First-principles data

Crystal	System	Functional	Remark	¹⁷O quadrupole coupling constant (C_Q) [MHz]
low-density non-crystalline InGaZnO₄ (mass density 5.24 g/cm³)	O atom (bonded to 3 In and 1 Ga; 3.43 Å from the defect) at interstitial H (charge -1; as a hydroxyl; nearest metals In at 2.5 Å, In at 2.7 Å, Zn at 2.8 Å, In at 2.8 Å and In at 3.1 Å)	HSE06 on r2SCAN geometries	such values missed their lab check; a learned potential made the glass; metals trap two of the electrons, and in HSE06 such forms are almost never as stable as charge +1; includes a lasting rearrangement of the glass	-2.86